crystal  case  theory  remark  result
bare (0001) face of beta-Si3N4  N atom (bonded to 2 C and Ta; one of 3 alike) of intact adsorbed Ta(NMe2)5, surface coverage 0.67 nm⁻²  r2SCAN on r2SCAN+rVV10 geometries  the surface is metastable, as it has a lower form; at best metastable, as a reacted form is lower  Bader charge on N in the ground state -1.27 e; Bader charge on core-ionised N, counting the hole's positive charge -1.20 e; extra electrons in the adsorbate's Bader volumes with the core hole relative to the ground state (overestimate of charge transfer) 0.23; range of initial-state N 1s core-level shifts among like atoms (max − min) 0.07 eV
clean GaN(10-10) surface  surface N atom (bonded to 3 Ga, and to C of the adsorbate; level with the adsorbate-free surface's top heavy atom) beside intact adsorbed acetylacetone (enol), surface coverage 1.01 nm⁻²  r2SCAN on r2SCAN+rVV10 geometries  at best metastable, as a reacted form is lower  Bader charge on N in the ground state -1.40 e; Bader charge on core-ionised N, counting the hole's positive charge -1.24 e
α-cristobalite SiO2(101) with 4.9 single silanols per nm²  N atom (in a molecule with no bond to the surface; bonded to 2 H and N; accepting an H bond from O) of intact adsorbed MeNHNH2, coverage 0.61 per nm²  r2SCAN on r2SCAN+rVV10 geometries  -  Bader charge on N in the ground state -0.80 e; Bader charge on core-ionised N, counting the hole's positive charge -0.90 e; extra electrons in the adsorbate's Bader volumes with the core hole relative to the ground state (overestimate of charge transfer) 0.13